| Compound | Space group | Method | Remark | Result |
|---|---|---|---|---|
| rhombohedral Ge2Mg | No. 166 | DFT-LDA | - | formation enthalpy -0.1 eV per atom |
| orthorhombic GeMo2O8Sn | No. 44 | MACE-MPA-0 (machine-learned potential) | not the ground state | G_Hill 81.27 GPa; E_Hill 215.0 GPa; maximum phonon frequency at Γ (simulation cell) 713.2 1/cm; energy of mixing ΔE_mix (reference states: SnMoO4 and GeMoO4, both in space group I41md) 7.477 meV atom⁻¹; VRH Poisson's ratio 0.323; longitudinal sound speed in the polycrystalline material 7.188 km/s |
| monoclinic P4ReTaW2 | No. 5 | optB88-vdW | - | density of electronic states g(E) within roughly 0.2 eV on either side of the Fermi level 0.433 states/eV per atom |
| trigonal C3HfN3V5 | No. 156 | HSE06 hybrid DFT | doubtful: it includes the strain energy of another functional's geometry | formation enthalpy -0.7 eV per atom |